Simulation summary

PBEsol run on ScPdGa in Pnma, (001) surface, 7.5 Å film finished: surface energy σ = 1.92 J/m2
r2SCAN run on Ni3GeSe4 in #38 finished: V/N = 19.7 Å³ per atom